DFT results

[DD-PBE0] Zn₂CaPCl₃ (space group #6), on the lattice of CaZn2PBr3: calculated smallest direct gap = 4.021 eV
[SevenNet-0 (machine-learned potential)] Bi₂YNaO₆ (space group #146): formation energy = -1.8 eV/atom
[LDA] ordered Ta₀.₅Nb₀.₅AsP (space group #8) (remark: doubtful: it includes the strain energy of another functional's geometry): formation energy = -0.6 eV/atom
[GGA-PBEsol] CsGaSe2 (space group C2) (remark: without LO-TO splitting): highest zone-center phonon frequency = 289 cm-1
[HSE] RbZnSb (space group P63/mmc): formation energy = -0.5 eV/atom
[HSE] Ga3AlSb4 (space group Amm2), +1.2% uniaxial strain along [001]: lattice constant a = 4.335 Å, lattice constant b = 8.664 Å, lattice constant c = 12.43 Å, density = 5.145 g/cm³, mean distance to the nearest neighbour = 2.664 Å, shortest distance from Ga to its first shell of neighbours = 2.662 Å
[RS-DDH] Na₂KP (space group #59), +1.5% biaxial strain in the (001) plane, other dimensions held: calculated band gap = 1.0 eV
[r²SCAN] InCd₂KTe₃Se (space group #8): formation energy = -0.7 eV/atom
[r²SCAN] Rb₂IBrF₂ (space group #63): hole mass (harmonic mean over directions) = 1.653 m_e, highest zone-centre vibration of the computed cell = 268.3 cm⁻¹, energy of mixing from RbBrF and RbIF in the I4/mmm structure = -15.83 meV/atom
[optB88-vdW] Si2N2O (space group Cmc21), -1.5% biaxial strain in the (010) plane: calculated smallest direct gap = 5.299 eV
[r²SCAN] Ba4SSe3 (space group R-3m): static dielectric constant = 13
[r²SCANh] CsScCdF6 (space group P312): calculated band gap = 7.0 eV